DFT results

compound & symmetry & case & theory & work function [eV] \\
\hline
Ga2MgTb2(100) surface & P4/mbm & - & r2SCAN & 3.6 \\
Ni2Zr6N(203) surface & C2/m & without spin polarization & r2SCAN & 3.9 \\
BeRh2V(110) surface & Fm-3m & - & r2SCAN & 4.6 \\
Al3Zn(311) surface & Pm-3m & - & r2SCAN & 4.3 \\
IrTiGe(100) surface & Pnma & - & r2SCAN & 3.6 \\
L12 LaSn3 & Pm-3m & (221) surface & r2SCAN & 3.6 \\
Al4Nb2Sc(103) surface & I4/mmm & - & r2SCAN & 3.8 \\
Ni7Ta3(10-1) surface & P-1 & without spin polarization & r2SCAN & 4.7 \\
AuSc2(012) surface & Pnma & - & r2SCAN & 3.4 \\
Ni2Te4I(0001) surface & R-3m & without spin polarization & r2SCAN+rVV10 & 5.7 \\
Ca3Au2Bi2 & Immm & (112) surface & r2SCAN & 4.0 \\
Sc2NiSi & Fm-3m & (331) surface, no spin & r2SCAN+rVV10 & 3.3 \\
InHo(111) surface & Pm-3m & - & PBEsol & 3.7 \\
Pb3NiHf5(10-10) surface & P6_3/mcm & without spin polarization & r2SCAN+rVV10 & 4.4 \\
Sc5Sn4 & Pnma & (111) surface & r2SCAN & 4.1 \\
Ti2CSb(10-12) surface & P6_3/mmc & - & PBEsol & 3.5 \\
Co3Nb2Ge(10-11) surface & P6_3/mmc & without spin polarization & PBEsol & 4.1 \\
Ni3Fe2(110) surface & C2/m & - & r2SCAN & 4.0 \\
LuFe4B & P6/mmm & (11-22) surface & r2SCAN & 3.9 \\
CdOsSc2(331) surface & Fm-3m & - & r2SCAN & 3.7 \\
Fe4YSi2(211) surface & Pnnm & - & r2SCAN & 4.0 \\
AlNb2B6(10-11) surface & P6/mmm & - & r2SCAN & 4.4 \\
RuFeEr(211) surface & Imma & - & r2SCAN+rVV10 & 3.6 \\
Zr5O2(100) surface & C2/c & - & r2SCAN & 3.3 \\
IrNi2Nb(010) surface & Cmcm & without spin polarization & r2SCAN & 4.9 \\
Hf2S3(010) surface & C2/m & - & r2SCAN & 4.0 \\
Zr5MoN6 & C2/m & (131) surface & r2SCAN & 2.2 \\
AlHf2(103) surface & I4/mcm & - & PBEsol & 3.8 \\
Al4Ir3(01-18) surface & R-3m & - & r2SCAN & 4.8 \\
InCo6Sc12(211) surface & Im-3 & - & r2SCAN & 3.3 \\
CsCl-type InPd(211) surface & - & - & r2SCAN & 4.5 \\
Ir3NiPr2(10-11) surface & R-3m & without spin polarization & r2SCAN & 3.0 \\